{"compound": "ordered CuSi0.5Ge0.5O3", "space_group": "Pmm2, No. 25", "method": "PBEsol+SOC", "remark": "doubtful: it includes the strain energy of another functional's geometry", "ΔE_mix vs. Pmma CuSiO3 and Pmma CuGeO3 [meV atom⁻¹]": 18.66}